Calculated properties

Zn₈CuPt₂ (Immm, #71) by r2SCAN -> L* (CIELAB colour) 84, CIELAB a* (+ red, − green) 0.00, CIELAB b* 8, CIELAB chroma 8
Ca2Mn2C3 (C2/m) by r2SCAN -> average Bader volume per Ca atom 12.8 Å³, average Bader volume per Mn atom 10.3 Å³, average Bader volume per C atom 15.4 Å³
PuCe₄S₁₀ (I4/m, #87) by r2SCAN -> formation energy from the elements -1.98 eV per atom
ordered Cs₁.₅Rb₀.₅Po (P4̄m2, #115) by r2SCAN+rVV10 -> formation energy from the elements -1.09 eV per atom
PuLi₈O₆ (R3̄, #148) by r2SCAN -> me* 7.70 m_e
GaRh₄Mg₂Si (P4/mmm, #123) by r2SCAN -> elastic constant C11 319 GPa, elastic constant C12 126 GPa, elastic constant C13 120 GPa, elastic constant C33 317 GPa, elastic constant C44 94.8 GPa, elastic constant C66 104 GPa
KGaSe₂O₈ (C2/m, #12) by r2SCAN -> effective mass of holes in the b direction 1.6 m_e, effective mass of holes at an angle of 7° to [101̄] 3.3 m_e, effective mass of holes at an angle of 5° to [101] 16 m_e
BaSr2Ca (Pmm2) by r2SCAN -> first-neighbor distance r(Sr–Ca) 4.17 Å, first-neighbor distance r(Ba–Sr) 4.19 Å